[r2SCAN] Al (Fm-3m), pair of substitutional titanium (replacing aluminum) and interstitial oxygen atoms, 108-site supercell (remark: not checked against measurements; the interaction reaches far, so further shells and periodic images may matter; only an order of magnitude, with no vibrational entropy): log₁₀ Keq for the pairing reaction X + Y ⇌ XY at 100 °C (dilute limit, concentrations normalized per host atom) = 2.4, log₁₀ Keq for the pairing reaction X + Y ⇌ XY at 400 °C (dilute limit, concentrations normalized per host atom) = 1.8
[r2SCAN] Cu (Fm-3m), complex of an interstitial C atom and a substitutional S_Cu defect, 108-site supercell (remark: not checked against measurements; only an order of magnitude, with no vibrational entropy): log₁₀ Keq for the pairing reaction X + Y ⇌ XY at 100 °C (dilute limit, concentrations normalized per host atom) = 2.2, log₁₀ Keq for the pairing reaction X + Y ⇌ XY at 400 °C (dilute limit, concentrations normalized per host atom) = 1.7